According to optB88-vdW//rev-vdW-DF2, C2H6* → C2H5* + H* on Ir(111) (remark: the same calculation in rev-vdW-DF2 missed its lab check) has a transition-state energy relative to the adsorbed reactant of 0.63 eV and an energy of the activated complex relative to the reactant in the gas phase of 0.31 eV.